Simulation summary

1. rhombohedral ordered In₀.₅Ga₀.₅Bi (R3m), on the lattice of InGaSb2: optB86b-vdW density of states within about 0.2 eV of the Fermi energy 0.084 states/eV per atom
2. cubic ordered Sc₀.₇₅In₀.₂₅N (Pm-3m), -2.4% biaxial strain in the (001) plane: mBJ harmonic mean of the directional hole effective masses 0.572 m₀
3. Ni3Si (Pm-3m), on the lattice of Ni3Ge: DFT (PBE) ⟨dNN⟩ 2.531 Å, avg. NN distance at the Si site (12 neighbors) 2.531 Å
4. hexagonal ordered AlSe₀.₅S₀.₅ (P-6m2): PET-OMat-S+D3(BJ) (machine-learned potential) (remark: without LO-TO splitting) highest-frequency Γ mode without LO–TO splitting 471 cm-1